Simulation summary

Task: estimate the DFT (LDA) result for La3YAs4 [I4/mmm].
Answer: near-Fermi-level density of states (DOS, window half-width ≈ 0.4 eV) 0.164 states/eV per atom

Q: What does DFT-PBE give for the (110) face of zincblende mercury telluride (4.6 Å film)?
A: The CBM depth below vacuum is 3.49 eV.
Measurements on HgTe (F-43m) find an electron affinity of 5.5 eV.

Task: estimate the DFT-r2SCAN result for a 2D sheet of ZrTiPt2Se4Te4.
Answer: ΔE_mix vs. isostructural 2D TiPtSe2Te2 and 2D ZrPtSe2Te2 3.321 meV per atom

Task: estimate the DFT-PBE result for the (010) surface of GeSi2N4 [P21/m] (7.4 Å film).
Answer: CBM depth below vacuum 4.71 eV